## hydroxylated monoclinic ZrO2(-111) with 4.5 bridging OH nm⁻², H2O adsorbed on a full inhibitor layer of (dimethylamino)trimethylsilane (bound by SiMe3(NMe2) + H* → SiC3H9* + C2H7N; 3.0 per nm²), slab cell with a surface area of 1.33 nm²
r2SCAN+rVV10 results
shortest O–Zr distance between the molecule and the surface (O in the molecule, Zr in the surface): 2.31 Å
shortest H–O distance between the molecule and the surface (H in the molecule, O in the surface): 1.68 Å
adsorption-induced elongation of the molecule's longest-stretched O-H bond: 4 %
net Bader charge on the adsorbed molecule: 0.00 e